First-principles data

Formula & Symmetry & Case & Functional & Remark & Result \\
\hline
copper niobate(100) & P$\bar{1}$ & film 10.9 angstroms in thickness & HSE06 & not the ground state & electron affinity 4.20 eV \\
TaNiAl$_2$(110) & P4/mmm & film 4.0 angstroms in thickness & r2SCAN+rVV10 & - & surface energy 2.19 J/m² \\